DFT results

crystal  case  method  remark  result
BeO(10-10) deposited on LiI(100)  -  r²SCAN+rVV10  -  interfacial work of separation 0.65 J/m^2; smallest cross-interface atomic separation 2.05 Å; dipole-induced potential shift at the interface -0.47 eV
TiPtGe(110) deposited on MgTe2O5(001)  -  r²SCAN+rVV10  -  interfacial work of separation 2.21 J/m^2; smallest cross-interface atomic separation 1.71 Å; dipole-induced potential shift at the interface 0.75 eV
sodium interstitial defect at the interface of SiO2 with silicon (110), graded model  areal density 1.59 × 10¹⁴ cm⁻²  DFT (r2SCAN)  energies inside the insulator are largely the cost of charging the slab; an idealized interface; this method failed its lab check  E_rel of an interstitial in bulk Si vs. the main interface site 2.37 eV; ΔE (interface interstitial minus main interface site) 0.00 eV; ΔE (interstitial in SiO2 interior minus main interface site) 1.17 eV
Pm-3m RbCaF3(100) on Fm-3m SnTe(100)  -  r²SCAN+rVV10  -  interfacial work of separation 0.36 J/m^2; smallest cross-interface atomic separation 3.26 Å; dipole-induced potential shift at the interface -0.30 eV
Ni3Nb on an a-Al2O3 substrate  -  r²SCAN with HSE06 band edges  a learned potential made the glass; doubtful  Schottky barrier height for holes 3.989 eV
AuIn2/H-terminated diamond(111) Schottky contact  -  r²SCAN with HSE06 band edges  this method failed its lab check  Schottky barrier height for electrons 4.78 eV; Schottky barrier height for holes 0.52 eV
a-Mg0.7Dy0.3O1.15/GaN heterojunction  -  dielectric-dependent PBE0  a learned potential made the glass; 4f levels left out  calculated energy gap of the insulator 5.587 eV
Ho on 4H-SiC(0001)  -  DFT (r2SCAN)  -  interfacial energy 0.26 J/m^2
Pnma YF3(111) on F-43m InSb(110)  -  r²SCAN+rVV10  -  interfacial work of separation 0.55 J/m^2; smallest cross-interface atomic separation 2.25 Å; dipole-induced potential shift at the interface -0.64 eV
Fe4N(100) deposited on Y2MoO6(100)  -  r²SCAN+rVV10  this method failed a lab check: work of separation  interfacial work of separation 2.03 J/m^2
Fm-3m VH2(111) on R-3m YOF(0001)  -  r²SCAN+rVV10 with HSE06 band edges  this method failed a lab check: a barrier's change between two metals on one substrate  Schottky barrier height for electrons 3.52 eV; Schottky barrier height for holes 3.14 eV
AlGaAs2(100) [zincblende (110)]/InGaAs2(100) [zincblende (110)] heterojunction  -  hybrid DFT (HSE06)  not checked against measurements  VBM of AlGaAs2 relative to InGaAs2 -0.42 eV; CBM of AlGaAs2 relative to InGaAs2 0.76 eV
P-4m2 InGaP2(112) [zincblende (110)] on I-42d MgGeAs2(110)  -  r²SCAN+rVV10  -  interfacial work of separation 1.67 J/m^2; min. cross-interface atomic distance 2.37 Å; dipole-induced energy shift at the interface 0.20 eV
SrHf0.75Ti0.25O3/PbTiO3 on SrHf0.75Ti0.25O3(001)  -  a dielectric-dependent hybrid + spin-orbit coupling  -  VBM of SrHf0.75Ti0.25O3 relative to PbTiO3 -1.431 eV; calculated bandgap of SrHf0.75Ti0.25O3 4.862 eV; calculated bandgap of PbTiO3 2.297 eV
I-42d MgGeP2(001) on Fd-3m Ge(100)  -  r²SCAN+rVV10 with HSE06 band edges  this method missed its lab check  VBM of MgGeP2 relative to Ge -1.10 eV; CBM of MgGeP2 relative to Ge 0.32 eV
Cu(111) on CaMoO4(112) (scheelite structure)  -  r²SCAN+rVV10  this method failed a lab check: a work of adhesion's change between two substrates  interfacial work of separation 0.76 J/m^2; min(W_sep, 2γ_metal) 0.76 J/m^2; wetting angle θ 126 degrees